Simulation summary

trimolybdenum silicide (Mo3Si) [No. 223], P at a vacancy trap on the Si sublattice, nearest neighbors of P: 12 Mo; PBEsol on rescaled r2SCAN geometries (remark: not checked against measurements); ZPE-uncorrected E_bind(P_i–vacancy) with attraction taken as positive 8.62 eV; energy released when the vacancy captures an interstitial P atom (positive if exothermic, with r²SCAN zero-point correction) 8.65 eV
gaseous AsMe2(tBu)⁺, doublet, cation of: (tert-butyl)dimethylarsine; ωB97X-D3(BJ); Hirshfeld partial charge on arsenic 0.50 e; Hirshfeld partial charge on each Me ligand 0.12 e; t-butyl Hirshfeld charge 0.25 e; Hirshfeld spin density on As 0.71; Hirshfeld spin on each CH₃ ligand 0.08; Hirshfeld α−β population summed over the C(CH3)3 ligand 0.13
reaction Ni(CH2CHCH2)(Cp)* + H* → Ni(CH2CHCH2)* + CpH* on Al-terminated Ni2Al3(10-11); harmonic transition-state theory on r2SCAN+rVV10//rev-vdW-DF2 (remark: the same calculation in rev-vdW-DF2 missed its lab check on barriers; the path may rise further; only an estimate, as no saddle converged); log10 of the forward rate constant in s⁻¹ at 200 °C, per site at unit coverages 6.6; log10 of the forward rate constant in s⁻¹ at 300 °C, per site at unit coverages 7.5; log10 of the forward rate constant in s⁻¹ at 400 °C, per site at unit coverages 8.1; log10 of the reverse reaction rate per site in s⁻¹ at unit coverages and 300 °C -14.7
the reaction CH3CH(CH3)OH* → CH3CH(CH2)OH* + H* on Ru(0001) precovered with 2.9 CH2CHCH2 per nm², 1.02 nm² cell; optB88-vdW//rev-vdW-DF2 (remark: the same calculation in rev-vdW-DF2 missed its lab check on clean surfaces' barriers; any barrier to entering the layer is left out); TS energy vs. gas-phase reactant 0.16 eV